Computed values

At the rev-vdW-DF2 level, the dissociation of adsorbed CH$_{3}$C(C)O into adsorbed CH$_{3}$CC and adsorbed O on the Ru/Si-terminated (110) surface of CsCl-type RuSi (remark: this method missed its lab check; the barrier may be far too high, as the path may not begin at the reactant's lowest pose) shows an activation energy (E$_{a}$) relative to the adsorbed reactant state of 0.78 eV.
According to RPBE//rev-vdW-DF2, PFO(ads) → PF(ads) + O(ads) on the Rh(211) surface (remark: the barrier may be too low, as DFT didn't follow the whole path) has an activation energy (E$_{a}$) relative to the adsorbed reactant state of 0.84 eV.
At the optB88-vdW//rev-vdW-DF2 level, the loss of one N atom from adsorbed MoN(CO)₂ to the Mo(110) surface, leaving Mo(CO)₂* and N* (remark: the same calculation in rev-vdW-DF2 missed its lab check) shows an activation energy (E$_{a}$) relative to the adsorbed reactant state of 0.74 eV.
According to RPBE//rev-vdW-DF2, *Ni(CO)$_{2}$ decomposition to *Ni(CO) + *CO over the Ni/Si-terminated (010) facet of NiSi (lattice constants b < a < c) has an activation energy (E$_{a}$) relative to the adsorbed reactant state of 0.02 eV.
According to optB88-vdW//rev-vdW-DF2, the reaction Al(N(CH3)2)2(Cp)* → Al(N(CH3)2)(Cp)* + N(CH3)2* on Al-terminated Al3Ti(110) (remark: the same calculation in rev-vdW-DF2 missed its lab check) has an activation energy (E$_{a}$) relative to the adsorbed reactant state of 0.44 eV and a saddle-point energy with respect to the gaseous reactant of -2.29 eV.
According to RPBE//rev-vdW-DF2, the reaction Ta((CH3)3CN)(N(CH3)2)(NH2)* → Ta((CH3)3CN)(N(CH3)2)(NH)* + H* on N-terminated ε-TaN(10-11) has an activation energy (E$_{a}$) relative to the adsorbed reactant state of 0.82 eV.
At the optB88-vdW//rev-vdW-DF2 level, the reaction BN* → B* + N* on Al-terminated Al3Ta(110) (remark: the same calculation in rev-vdW-DF2 missed its lab check) shows an activation energy (E$_{a}$) relative to the adsorbed reactant state of 1.91 eV.
At the RPBE//rev-vdW-DF2 level, the reaction CH2CH(CH)O* → CH2CHO* + CH* on Ir(111) shows an activation energy (E$_{a}$) relative to the adsorbed reactant state of 0.43 eV.